DFT results

bare TiN(100) surface relative to an amorphous Si3N4 surface with NH2 and NH densities of 4.3 and 4.3 nm⁻², initial uptake of dicarbonyl(cyclopentadienyl)(ethyl)ruthenium with no inhibitor, P_prec = 10 Pa; transition-state theory on r²SCAN+rVV10 (no better than guessing on published processes) (remark: this method missed its lab check on sticking probabilities; first steps on ideal surfaces, not a film's selectivity; one patch of a glass that a learned potential made; the slab has a lower form; this approach missed its lab check on selectivity; uptake on TiN(100) may be too high); log₁₀(r(TiN(100))/r(Si3N4)), T = 150 °C 11.9